We ran LDA on r2SCAN+rVV10 geometries on a freestanding Hf0.5Zr0.5O2 membrane with (010) faces and 6 cation layers, derived from the centrosymmetric Pbcn polymorph (indexed on a 4.9 × 5.7 × 5.2 Å cell, Hf and Zr in alternate planes, with 2 H2O taken up on each face per 26 Å² cell) (remark: not checked against measurements; it may have no barrier to the lower form; only metastable) and found that its energy measured from the monoclinic (P21/c) bulk and a reservoir of free H2O at 0 K is 71.7 meV per cation.
When a free-standing HfO2 slab (parent phase: polar orthorhombic Pca21, orientation: (010), cation layers: 6) (polar axis c, with 2 H2O taken up on each face per 26 Å² cell) is calculated with one-shot HSE06 on r2SCAN+rVV10 orbitals and geometries (remark: not checked against measurements), the energy measured from the monoclinic (P21/c) bulk and a reservoir of free H2O at 0 K is 53.7 meV per cation and the parent-crystal ΔE vs. bulk monoclinic (P21/c) is 71.9 meV per cation.